1. Cd3Pt4Li in I4/mmm, tetragonal: optB86b-vdW theoretical band gap 0.0 eV
2. IrCu2Al in I4/mmm, tetragonal: DFT-HSE06 theoretical band gap 0.0 eV